RbTl2CeI8 (P-1) by r²SCAN+rVV10 => average partial charge on rubidium by Bader partitioning 0.87 e, average partial charge on thallium by Bader partitioning 0.63 e, average partial charge on cerium by Bader partitioning 1.85 e, average partial charge on iodine by Bader partitioning -0.50 e
tetragonal Ir2HfSi2 (I4/mmm) by r²SCAN => average partial charge on hafnium by Bader partitioning 1.84 e, average partial charge on iridium by Bader partitioning -1.73 e, average partial charge on silicon by Bader partitioning 0.81 e
RaZr2F10 (C2/c) by r²SCAN => average partial charge on radium by Bader partitioning 1.83 e, average partial charge on zirconium by Bader partitioning 2.88 e, average partial charge on fluorine by Bader partitioning -0.76 e
AcIrH4 (C2/c) by r²SCAN => average partial charge on actinium by Bader partitioning 2.06 e, average partial charge on iridium by Bader partitioning -0.45 e, average partial charge on hydrogen by Bader partitioning -0.40 e
orthorhombic AuMg5 (Cmmm) by r²SCAN => average partial charge on magnesium by Bader partitioning 1.00 e, average partial charge on gold by Bader partitioning -4.67 e
cubic Ta8CN7 (Fm-3m) by r²SCAN => average partial charge on tantalum by Bader partitioning 1.95 e, average partial charge on carbon by Bader partitioning -2.17 e, average partial charge on nitrogen by Bader partitioning -1.92 e
tetragonal AlCuAt4 (I-4) by r²SCAN+rVV10 => average partial charge on copper by Bader partitioning 0.28 e, average partial charge on aluminum by Bader partitioning 2.00 e, average partial charge on astatine by Bader partitioning -0.57 e
Pd12Pt5Ag (C2/m) by r²SCAN => average partial charge on palladium by Bader partitioning 0.06 e, average partial charge on platinum by Bader partitioning -0.18 e, average partial charge on silver by Bader partitioning 0.18 e
tetragonal CuIr4La2Si3 (P-4m2) by r²SCAN => average partial charge on lanthanum by Bader partitioning 1.63 e, average partial charge on iridium by Bader partitioning -1.47 e, average partial charge on copper by Bader partitioning 0.11 e, average partial charge on silicon by Bader partitioning 0.84 e
orthorhombic ZnDyCsSe3 (Cmcm) by r²SCAN+rVV10 => average partial charge on cesium by Bader partitioning 0.81 e, average partial charge on dysprosium by Bader partitioning 1.89 e, average partial charge on zinc by Bader partitioning 0.73 e, average partial charge on selenium by Bader partitioning -1.14 e
monoclinic Ru5Cr2 (C2/c) by r²SCAN => average partial charge on chromium by Bader partitioning 0.78 e, average partial charge on ruthenium by Bader partitioning -0.31 e
monoclinic MoRbCsS4 (P21/m) by r²SCAN+rVV10 => average partial charge on cesium by Bader partitioning 0.84 e, average partial charge on rubidium by Bader partitioning 0.83 e, average partial charge on molybdenum by Bader partitioning 1.62 e, average partial charge on sulfur by Bader partitioning -0.82 e
tetragonal InCs4SbBr12 (P4/mmm) by r²SCAN+rVV10 => average partial charge on cesium by Bader partitioning 0.85 e, average partial charge on indium by Bader partitioning 1.52 e, average partial charge on antimony by Bader partitioning 1.80 e, average partial charge on bromine by Bader partitioning -0.56 e
monoclinic Co2IO6 (P2/m) by r²SCAN+U => average partial charge on cobalt by Bader partitioning 1.62 e, average partial charge on iodine by Bader partitioning 3.59 e, average partial charge on oxygen by Bader partitioning -1.14 e
orthorhombic NbAlBr8 (Cmcm) by r²SCAN+rVV10 => average partial charge on aluminum by Bader partitioning 2.36 e, average partial charge on niobium by Bader partitioning 2.11 e, average partial charge on bromine by Bader partitioning -0.56 e
IrPt2Ga8 (C2/m) by r²SCAN => average partial charge on iridium by Bader partitioning -1.11 e, average partial charge on platinum by Bader partitioning -1.16 e, average partial charge on gallium by Bader partitioning 0.43 e